HSE06 run on a Si dangling bond (backed by three O) with added S near the interface of SiO2 on the polar faces of 4H-SiC, 4.6 Å into the amorphous SiO2 from interface 1, the Si face, (0001), of 4H-SiC against SiO2 (remark: one site in one model; the site was built around H, so may be tight; a lower structure may be missing; not checked against measurements) finished: passivation reaction energy (negative if exothermic) exchanging atoms with orthorhombic S8 (Fermi level at mid-gap of 4H-SiC) = -0.28 eV, passivation reaction energy (negative if exothermic) from H2S, releasing H2 (Fermi level at mid-gap of 4H-SiC) = 0.15 eV
rev-vdW-DF2//r²SCAN+rVV10 run on β-Si3N4(0001) facet functionalized with F at 6.0/nm² and NH at 6.0/nm², ligand transfer F* + Hhfac → hfac* + HF, which hands hfac to a top Si atom (originally bonded to 3 N and 1 F), 1.50 nm² cell (remark: not checked against measurements; the product has a lower form) finished: reaction energy from the separated reactants to the separated products = 1.05 eV, E_des of the gaseous product = 0.54 eV
PBEsol ΔSCF on r²SCAN+rVV10 geometries run on α-cristobalite SiO2(101) with 2.4 OSiMe3 and 2.4 OH per nm², O atom (in a molecule with no bond to the surface; bonded to H and C; donating an H bond to O) of intact adsorbed EtCOOH, coverage 0.61 per nm² (remark: its lab check passed, but had no case like this; one of several forms of this termination; at best metastable, as a reacted form is lower) finished: BE(O 1s) relative to E_vac of the surface prior to adsorption (single-line experimental calibration) = 538.37 eV, oxygen 1s core-electron binding energy shift (ΔCEBE) from the same level in the substrate = 1.15 eV
r²SCAN run on Ge (Fd-3m, no. 227), Ti replacing Ge at a full screw dislocation, Burgers vector 1/2⟨110⟩, line along ⟨110⟩, core structure: glide set, reconstructed with a double period, one defect per 16.1 Å of line (remark: this method missed its lab check in Si; the clean core has a lower form, which was corrected for) finished: defect–dislocation interaction energy at defect charge q = 0, with attraction counted as positive = 1.10 eV, defect–dislocation interaction energy at defect charge q = -1, with attraction counted as positive = 1.33 eV